DFT results

DFT (r2SCAN) predicts that ScTaCoSi$_2$ (No. 12) has a N(E) within ~0.2 eV of E$_F$ of 0.600 states/eV per atom.

BEEF-vdW predicts that Pd7Pb (Fm-3m) (at 8 GPa) has a N(E) within ~0.2 eV of E$_F$ of 1.264 states/eV per atom.

r2SCAN+rVV10 gives TiRh$_2$Al$_5$ (No. 10) a N(E) within ~0.2 eV of E$_F$ of 0.462 states/eV per atom.

DFT (r2SCAN) predicts that LaCu$_2$As$_2$ (No. 164) has a N(E) within ~0.2 eV of E$_F$ of 0.570 states/eV per atom.

LAK gives La2MnAlO6 (P4/mmm) a N(E) within ~0.2 eV of E$_F$ of 0.156 states/eV per atom, a spin polarisation near the Fermi level of 100 % and a largest atomic spin magnetic moment of 3.712 Bohr magnetons.

DFT (LDA) predicts that Ir$_3$Co$_4$ (No. 71) (9 GPa) has a N(E) within ~0.2 eV of E$_F$ of 1.482 states/eV per atom, a spin polarisation near the Fermi level of 4.96 % and a largest atomic spin magnetic moment of 0.566 Bohr magnetons.

r2SCAN+D3(BJ)-ATM gives aluminium diboride (AlB$_2$) (No. 191) (+2% [1$\bar{1}$00] uniaxial strain) a N(E) within ~0.2 eV of E$_F$ of 0.115 states/eV per atom, an E(ε) − E(0) of 6.163 meV/atom and a longitudinal stress in uniaxial tension (+) or compression (−) of 11.37 GPa.

hybrid DFT (HSE06) predicts that Dy$_4$SiSe$_3$ (No. 139) has a N(E) within ~0.2 eV of E$_F$ of 0.934 states/eV per atom, a spin polarisation near the Fermi level of -83.28 % and a largest atomic spin magnetic moment of 5.027 Bohr magnetons.